Q: What does DFT-r2SCAN give for an In atom (with a share of the trapped electrons; neighbours O at 2.12, 2.13, 2.14 and 2.18 Å; nearest metal In at 3.08 Å; 1.67 Å from the defect) at an O vacancy (charge 0; the missing O was bonded to 2 In and 1 Ga; nearest metals In at 1.7 Å, In at 1.8 Å, Ga at 2.4 Å, Ga at 3.5 Å and In at 3.7 Å) in a-InGaZnO$_{4}$ (cooling rate 270 K/ps) (remark: such values missed their lab check, which had only other elements; a learned potential made the glass; includes a lasting rearrangement of the glass)?
A: The quadrupole coupling C_Q of ¹¹⁵In is 133 MHz and the field-gradient asymmetry η is 0.39.